With ωB97M-V//ωB97X-D3(BJ), we obtain for H2O neutral loss (BCl(OH2)⁻ → BCl⁻, gas phase) (remark: not checked against measurements; the ion is at best metastable) a 0 K dissociation energy of 0.53 eV.